[LDA on r2SCAN+rVV10 geometries] short-circuited Ru(0001)/HfO2(111)/Ru(0001) capacitor with a polar Pca2_1 film, 6 cation planes thick, hcp Ru strained to fit the film, abrupt single-domain model, polarization counted from cubic fluorite, with 1/2 F added for each outermost cation at its top interface, polarized away from the top interface (remark: not checked against measurements): change in electron barrier height at the top interface relative to the stoichiometric interface = 0.44 eV
[PBEsol on HSE06 geometries] alpha-aluminium oxide, Os substitutional on Al, charge +1, spin 1, about C1 symmetry, nucleus: Al with 6 O at 1.85 to 1.97 Å, 3.3 Å from the atom with the most spin (remark: not fully relaxed; the isotropic part lacks core polarization): ²⁷Al Fermi contact coupling A_iso = 9.73 MHz, ²⁷Al dipolar hyperfine coupling b (A∥ = a_iso + 2b) = 1.20 MHz
[r2SCAN ΔSCF on r2SCAN+rVV10 geometries] clean rutile TiO2(110), O atom (in C5HF6O2; bonded to C, and to Ti of the surface; one of 2 alike) of reacted hexafluoroacetylacetone (enol) (split into C5HF6O2 (on Ti) and H (on O)), coverage 0.87 per nm² (remark: not checked against measurements; other products may be lower): O 1s binding energy shift with respect to O bonded to C in Hhfac vapor = -1.13 eV, initial-state part of the O 1s shift (relative to O bonded to C in gaseous Hhfac) = 0.51 eV, O 1s final-state (relaxation) shift relative to O bonded to C in gas-phase hfacH = -1.64 eV
[transition-state theory on RPBE] isolated Cr adatom at the A step of stepped Co(0001) (square microfacet) (remark: the same calculation in r2SCAN+rVV10 missed its lab check on barriers; functionals disagree on its spin; the prefactor is assumed, and may be tenfold off): per-path rate constant for interlayer exchange down the step at 25 °C = 17000 s⁻¹, per-path rate constant for interlayer exchange down the step at 100 °C = 720000 s⁻¹, per-path rate constant for interlayer exchange down the step at 250 °C = 5e+07 s⁻¹, per-path rate constant for interlayer exchange down the step at 400 °C = 5.3e+08 s⁻¹